Calculated properties

According to PBEsol, Pca21-phase Hf0.5Zr0.5O2 with strontium on 3.12% of its cation sites, 1.56% of its O sites vacant to compensate and a further 3.12% vacant without compensation (cell and ions relaxed to zero stress, single Zr16Hf15SrO61 SQS cell, single-domain state, 1 along the long axis, 3 along P measured from the fluorite phase) (remark: not checked against measurements) has an elastic stiffness C11 of 345 GPa, an elastic stiffness C22 of 360 GPa, an elastic stiffness C33 of 348 GPa, an elastic stiffness C23 of 123 GPa, an elastic stiffness C13 of 114 GPa and an elastic stiffness C12 of 141 GPa.

At the PBEsol level, polar orthorhombic (Pca21) Hf0.25Zr0.75O2 with Ga on 6.25% of the cation sites and compensating vacancies on 1.56% of the O sites (stress-free, one quasi-random Zr23Hf7Ga2O63 cell, single domain, axis 1 the long one and 3 along the polarization as counted from fluorite) (remark: not checked against measurements) shows an elastic stiffness C11 of 319 GPa, an elastic stiffness C22 of 371 GPa, an elastic stiffness C33 of 377 GPa, an elastic stiffness C23 of 129 GPa, an elastic stiffness C13 of 103 GPa and an elastic stiffness C12 of 130 GPa.

At the r2SCAN+rVV10 level, Sc,Mo-codoped polar orthorhombic HfO2 (Pca2₁) with 6.25% Sc and 3.12% Mo on the cation sites (cell and ions relaxed to zero stress, single Hf29Sc2MoO64 SQS cell, single-domain state, 1 along the long axis, 3 along P measured from the fluorite phase) (remark: not checked against measurements) shows an elastic stiffness C11 of 381 GPa, an elastic stiffness C22 of 403 GPa, an elastic stiffness C33 of 396 GPa, an elastic stiffness C23 of 129 GPa, an elastic stiffness C13 of 108 GPa and an elastic stiffness C12 of 143 GPa.